Simulation summary

At the HSEsol level, an ultrathin sheet of Sn$_{4}$Pb$_{3}$GeSe$_{8}$ (remark: doubtful) shows an E$_{vac}$ − E$_{CBM}$ of 3.11 eV. At the r2SCAN meta-GGA level, insizwaite (platinum dibismuthide) shows a DOS within ~0.4 eV of E$_{F}$ of 0.328 states/eV per atom.